Simulation summary

Crystal & Symmetry & System & Functional & Remark & Result \\
\hline
LiTmMgS3 & Imm2 & - & r2SCAN+rVV10 & 4f moments left out & magnetic moment 0.0 μB per atom \\
epsilon-Ni3N & - & - & DFT-r2SCAN & - & magnetic moment 0.0 μB per atom \\
Cs3NiO3 & P-1 & temperature: 300 & r2SCAN+U & without scattering by spins & lattice thermal conductivity in its best direction at 300 K by the Boltzmann equation in r2SCAN+U 0.61 W/(m K); mean lattice thermal conductivity with one isotope of each element at 300 K by the Boltzmann equation in r2SCAN+U 0.52 W/(m K); lattice thermal conductivity along a at 300 K by the Boltzmann equation in r2SCAN+U 0.48 W/(m K); lattice thermal conductivity along b at 300 K by the Boltzmann equation in r2SCAN+U 0.60 W/(m K); lattice thermal conductivity along c at 300 K by the Boltzmann equation in r2SCAN+U 0.53 W/(m K) \\
Mg3VS4 & Pm-3m & temperature: 300, grain: 20 & r2SCAN+rVV10 & without scattering by spins & lattice thermal conductivity in its best direction at 300 K by the Boltzmann equation in r2SCAN 22.93 W/(m K); mean lattice thermal conductivity with one isotope of each element at 300 K by the Boltzmann equation in r2SCAN 23.71 W/(m K); lattice thermal conductivity along a at 300 K by the Boltzmann equation in r2SCAN 22.93 W/(m K); lattice thermal conductivity along b at 300 K by the Boltzmann equation in r2SCAN 22.93 W/(m K); lattice thermal conductivity along c at 300 K by the Boltzmann equation in r2SCAN 22.93 W/(m K) \\
GeSeS & Cc & - & Meep, on r2SCAN with the gap of HSE06 & - & wire-grid extinction ratio at 193 nm 32.2 dB; wire-grid transmittance at 193 nm 26 % \\
InAl4As5 (001) surface & P21 & - & r2SCAN+rVV10 & - & ionization energy 5.6 eV \\
NaCuSeF & P4/nmm & - & r2SCAN+rVV10 & - & density 4.50 g/cm³; energy above competing phases 210 meV/atom; cohesive energy 3.59 eV/atom; states at Fermi level 0.51 per eV per atom \\
Mg3ZnS4 & P3m1 & temperature: 300, grain: 20 & Boltzmann equation in r2SCAN & - & mean lattice thermal conductivity at 300 K by the Boltzmann equation in r2SCAN 16.16 W/(m K); lattice thermal conductivity in its worst direction at 300 K by the Boltzmann equation in r2SCAN 11.12 W/(m K); ratio of the best direction's lattice thermal conductivity to the worst's at 300 K by the Boltzmann equation in r2SCAN 1.68; mean width of the phonons, as a share of their frequency, at 300 K by the Boltzmann equation in r2SCAN 1.00 %; share of the lattice thermal conductivity that is tunnelling between modes at 300 K by the Boltzmann equation in r2SCAN 0.84 %; mean lattice thermal conductivity in r2SCAN at 300 K in grains of 20 nm 4.8 W/(m K) \\
ScCoGa2Al11 & P4mm & spin-orbit: if heavy & DFT-r2SCAN & - & resistivity at 300 K of a square wire 8 nm wide in r2SCAN, with any correction for spin-orbit coupling 15.1 μΩ cm \\
Y3IrO6 & R-3 & - & HSE06, with r2SCAN's spin-orbit correction & - & calculated band gap in the photodiode 3.65 eV \\
skutterudite IrP3 & - & - & DFT-r2SCAN & - & shear modulus 128 GPa; Young's modulus 311 GPa \\
Co3SnGe2 & P6/mmm & - & DFT-r2SCAN & - & bulk modulus 168 GPa \\
Be2(NH3)B2N2F4 & P3 & - & r2SCAN+rVV10 & - & volume 10 Å³ per atom \\
ZnAl6Si2 & C2/m & spin-orbit: if heavy & linear response in r2SCAN & - & electron-phonon coupling λ 0.72 \\
TlBaLaSi3O9 & P-1 & - & DFT-r2SCAN & - & shear modulus 23 GPa; Young's modulus 62 GPa \\
LiMgGa & Pnma & (210) surface & DFT-r2SCAN & - & surface energy 0.7 J/m² \\
Mg7Ga3Sb3S7 & Pmm2 & - & DFT-r2SCAN & - & volume 25 Å³ per atom \\
Li6Zn2In4Ga8Se12S5 & P-3m1 & - & an independent-particle absorption spectrum (r2SCAN, shifted to HSE06's gap) & - & calculated height of the onset of absorption above the band gap 0.50 eV; birefringence at 589 nm 0.035; refractive index at 589 nm 2.75 \\
Ba2Ge (331) surface & Fm-3m & - & DFT-r2SCAN & - & surface energy 0.4 J/m² \\
Ca3Cu2Zn2P4 & P-3m1 & temperature: 300, bands: hse06, carriers: electrons, doping: 19 & AMSET without the carriers' screening of phonons (r2SCAN's bands fitted to HSE06's, with spin-orbit coupling) & - & Seebeck coefficient with 10¹⁹ electrons per cm³ at 300 K by AMSET -322 μV/K \\
Cu4ZnFeGe2S8 & Amm2 & - & DFT-r2SCAN & - & formation energy -0.5 eV per atom \\
Pt2Mo-type MoNi2 & - & - & DFT-r2SCAN & - & density 9.83 g/cm³; energy above competing phases 6 meV/atom; cohesive energy 5.02 eV/atom; states at Fermi level 0.69 per eV per atom \\
wolframite InTaO4 & P2/c & - & DFT-r2SCAN & - & lattice thermal conductivity in its best direction at 300 K by the Boltzmann equation in r2SCAN 16.04 W/(m K); ratio of the lattice thermal conductivity to the linear expansion at 300 K in r2SCAN 3.19 MW/m \\
HgAlAsTe & Pmm2 & - & r2SCANh & - & magnetic moment 0.0 μB per atom \\
LaMgSb2 (110) surface & Pbcm & - & r2SCAN+rVV10 & - & work function 4.3 eV \\
SmY2Ta3O12 & C2/c & - & DFT-HSE06 & 4f levels left out & calculated band gap 5.7 eV \\
Cs4BaSr3Sb3AsO12 & P3 & - & DFT-r2SCAN & - & lattice thermal conductivity in its best direction at 300 K by the Boltzmann equation in r2SCAN 1.27 W/(m K) \\
Pd3PtZn4 & I4/mmm & - & DFT-r2SCAN & - & shear modulus 64 GPa; Young's modulus 172 GPa \\
La2SnTe & P4/mmm & spin-orbit: if heavy & the Boltzmann equation for a metal (r2SCAN, scaled by Ziman's formula, with PBEsol's spin-orbit correction) & - & phonon-limited resistivity at 77 K by Ziman's formula in r2SCAN, with any correction for spin-orbit coupling 7.33 μΩ cm \\
Ba5In2Se8 & Cmcm & - & r2SCAN+rVV10 & - & volume 34 Å³ per atom \\
InGaSe2S & Cmc21 & - & rev-vdW-DF2 & - & calculated band gap 0.8 eV \\
Cs2Ni2W3O12 & P213 & temperature: 300 & r2SCAN+U & without scattering by spins & lattice thermal conductivity in its best direction at 300 K by the Boltzmann equation in r2SCAN+U 0.78 W/(m K); mean lattice thermal conductivity with one isotope of each element at 300 K by the Boltzmann equation in r2SCAN+U 0.78 W/(m K); lattice thermal conductivity along a at 300 K by the Boltzmann equation in r2SCAN+U 0.78 W/(m K); lattice thermal conductivity along b at 300 K by the Boltzmann equation in r2SCAN+U 0.78 W/(m K); lattice thermal conductivity along c at 300 K by the Boltzmann equation in r2SCAN+U 0.78 W/(m K) \\